Computed values

PET-OMat-S+D3(BJ) (machine-learned potential) run on Ga3AlIn2N6 (P31m), +3% uniaxial strain along [1-100], other dimensions held finished: strain energy = 9.624 meV per atom, uniaxial stress (+ tensile, − compressive) = 7.887 GPa
PBE+D3(BJ) run on moncheite (platinum ditelluride) (remark: doubtful) finished: mean Fermi velocity ⟨vF⟩ = 5.872 10⁵ m/s
r²SCAN+D4 run on Ga₂SeS (P6₃mc, hexagonal), biaxial ε∥ = -0.5%, (0001) plane finished: electron band mass = 0.48 m₀
HSE06@PBE run on Mg₄Te₃S (Cm, monoclinic) finished: computed bandgap energy = 2.64 eV
r2SCAN run on Ni₃Pd (Pmmn, orthorhombic), FM ordering (remark: doubtful: it includes the strain energy of another functional's geometry) finished: E_form = 0.07 eV atom⁻¹
PET-OMat-S (machine-learned potential) run on TaNbV₂N₄ (Pmm2, orthorhombic), biaxial ε∥ = +1%, (001) plane finished: strain energy = 4.604 meV per atom, average in-plane stress (tensile positive) = 7.337 GPa
PBEsol run on GeSiO₄ (C2/m, monoclinic) finished: atomic volume = 8.6 Å³/atom
PBE run on CaCdSSe (Pmm2, orthorhombic) finished: directionally averaged hole effective mass (harmonic mean) = 2.148 m₀, arithmetic mean of the Voigt and Reuss shear moduli = 8.48 GPa, Hill-averaged Young's modulus = 23.82 GPa, ν_VRH = 0.404, longitudinal wave velocity of the polycrystalline aggregate = 3.841 km s⁻¹